Q: What does HSE06 give for the In<sub>Si</sub>–V<sub>Si</sub> center in silicon (charge -2, spin 1/2, about C2h symmetry, nucleus: Si with 4 Si at 2.35 to 2.36 Å, 3.92 Å from the atom with the most spin, mean of 4 alike) (remark: rough, as it's sensitive to the k-mesh; the isotropic part lacks core polarization)?
A: The ²⁹Si principal hyperfine coupling constant (smallest in magnitude) is -6.26 MHz, the intermediate-magnitude principal value of the ²⁹Si hyperfine tensor is -6.49 MHz and the ²⁹Si A-tensor eigenvalue of greatest magnitude is -12.6 MHz.